* LiHg2IO6 [R-3]: r2SCAN shifted to the HSE06 gap computed blueshift of the absorption onset from the bandgap 1.07 eV, lowest photon energy with direct absorption coefficient α_dir ≥ 10 μm⁻¹ 3.60 eV, direct optical absorption coefficient α at λ = 589 nm 0.00 per μm, theoretical maximum power conversion efficiency of a 0.5 μm thick solar cell from direct absorption 3.2 %
* Nb4SiSe8 [R3m]: r2SCAN shifted to the HSE06 gap computed blueshift of the absorption onset from the bandgap 0.20 eV, lowest photon energy with direct absorption coefficient α_dir ≥ 10 μm⁻¹ 1.61 eV, direct optical absorption coefficient α at λ = 589 nm 29 per μm, theoretical maximum power conversion efficiency of a 0.5 μm thick solar cell from direct absorption 24.3 %
* CaCrO3 [Pnma]: r2SCAN+U shifted to the HSE06 gap computed blueshift of the absorption onset from the bandgap 0.27 eV, lowest photon energy with direct absorption coefficient α_dir ≥ 10 μm⁻¹ 2.37 eV, direct optical absorption coefficient α at λ = 589 nm 0.00 per μm, theoretical maximum power conversion efficiency of a 0.5 μm thick solar cell from direct absorption 13.6 %
* La2NTe [Cccm]: r2SCAN+rVV10 shifted to the HSE06 gap computed blueshift of the absorption onset from the bandgap 0.28 eV, lowest photon energy with direct absorption coefficient α_dir ≥ 10 μm⁻¹ 1.29 eV, direct optical absorption coefficient α at λ = 589 nm 13 per μm, theoretical maximum power conversion efficiency of a 0.5 μm thick solar cell from direct absorption 8.8 %
* LiIn5Cl6 [C2/m]: r2SCAN+rVV10 shifted to the HSE06 gap computed blueshift of the absorption onset from the bandgap 0.89 eV, lowest photon energy with direct absorption coefficient α_dir ≥ 10 μm⁻¹ 2.16 eV, theoretical maximum power conversion efficiency of a 0.5 μm thick solar cell from direct absorption 13.2 %
* Rb3CuO3 [P-1]: r2SCAN shifted to the HSE06 gap computed blueshift of the absorption onset from the bandgap 0.00 eV, lowest photon energy with direct absorption coefficient α_dir ≥ 10 μm⁻¹ 2.70 eV, direct optical absorption coefficient α at λ = 589 nm 0.00 per μm, theoretical maximum power conversion efficiency of a 0.5 μm thick solar cell from direct absorption 9.4 %
* zinc ferrite [P3m1]: r2SCAN+U shifted to the HSE06 gap computed blueshift of the absorption onset from the bandgap 0.47 eV, lowest photon energy with direct absorption coefficient α_dir ≥ 10 μm⁻¹ 3.65 eV, direct optical absorption coefficient α at λ = 589 nm 0.00 per μm, theoretical maximum power conversion efficiency of a 0.5 μm thick solar cell from direct absorption 3.2 %
* TlAg2RhBr6 [R-3]: r2SCAN+rVV10 shifted to the HSE06 gap computed blueshift of the absorption onset from the bandgap 0.33 eV, lowest photon energy with direct absorption coefficient α_dir ≥ 10 μm⁻¹ 2.80 eV, direct optical absorption coefficient α at λ = 589 nm 0.00 per μm, theoretical maximum power conversion efficiency of a 0.5 μm thick solar cell from direct absorption 10.3 %
* Mg2TaMoO6 [P21/m]: r2SCAN+U shifted to the HSE06 gap computed blueshift of the absorption onset from the bandgap 0.31 eV, lowest photon energy with direct absorption coefficient α_dir ≥ 10 μm⁻¹ 3.05 eV, direct optical absorption coefficient α at λ = 589 nm 0.00 per μm, theoretical maximum power conversion efficiency of a 0.5 μm thick solar cell from direct absorption 6.0 %
* Rb4VTe4 [P42/nmc]: r2SCAN+rVV10 shifted to the HSE06 gap computed blueshift of the absorption onset from the bandgap 0.07 eV, lowest photon energy with direct absorption coefficient α_dir ≥ 10 μm⁻¹ 2.19 eV, direct optical absorption coefficient α at λ = 589 nm 1.4 per μm, theoretical maximum power conversion efficiency of a 0.5 μm thick solar cell from direct absorption 18.4 %
* MgIrTlH6 [P312]: r2SCAN shifted to the HSE06 gap+SOC computed blueshift of the absorption onset from the bandgap 1.30 eV, lowest photon energy with direct absorption coefficient α_dir ≥ 10 μm⁻¹ 3.90 eV, direct optical absorption coefficient α at λ = 589 nm 0.00 per μm, theoretical maximum power conversion efficiency of a 0.5 μm thick solar cell from direct absorption 1.2 %
* MnSn3(PO4)4 [Pm]: r2SCAN+U shifted to the HSE06 gap computed blueshift of the absorption onset from the bandgap 0.82 eV, lowest photon energy with direct absorption coefficient α_dir ≥ 10 μm⁻¹ 3.21 eV, direct optical absorption coefficient α at λ = 589 nm 0.00 per μm, theoretical maximum power conversion efficiency of a 0.5 μm thick solar cell from direct absorption 3.3 %
* AgVF6 [P42/mcm]: r2SCAN shifted to the HSE06 gap computed blueshift of the absorption onset from the bandgap 0.06 eV, lowest photon energy with direct absorption coefficient α_dir ≥ 10 μm⁻¹ 2.74 eV, direct optical absorption coefficient α at λ = 589 nm 0.00 per μm, theoretical maximum power conversion efficiency of a 0.5 μm thick solar cell from direct absorption 10.1 %
* Sr2Zn2O2TeS [P3m1]: r2SCAN shifted to the HSE06 gap computed blueshift of the absorption onset from the bandgap 1.75 eV, lowest photon energy with direct absorption coefficient α_dir ≥ 10 μm⁻¹ 3.99 eV, direct optical absorption coefficient α at λ = 589 nm 0.087 per μm, theoretical maximum power conversion efficiency of a 0.5 μm thick solar cell from direct absorption 3.6 %
* Nb2MoO6 [C2/m]: r2SCAN+U shifted to the HSE06 gap computed blueshift of the absorption onset from the bandgap 0.11 eV, lowest photon energy with direct absorption coefficient α_dir ≥ 10 μm⁻¹ 0.92 eV, direct optical absorption coefficient α at λ = 589 nm 14 per μm, theoretical maximum power conversion efficiency of a 0.5 μm thick solar cell from direct absorption 20.7 %
* NiGeSe3 [C2/m]: r2SCAN+rVV10 shifted to the HSE06 gap computed blueshift of the absorption onset from the bandgap 0.08 eV, lowest photon energy with direct absorption coefficient α_dir ≥ 10 μm⁻¹ 2.14 eV, direct optical absorption coefficient α at λ = 589 nm 6.1 per μm, theoretical maximum power conversion efficiency of a 0.5 μm thick solar cell from direct absorption 24.5 %